Simulation summary

Cs2CaF4 (I4/mmm), (001) face, 22.1 Å film by SevenNet-l3i5 (machine-learned potential) => E_surf 0.14 J/m^2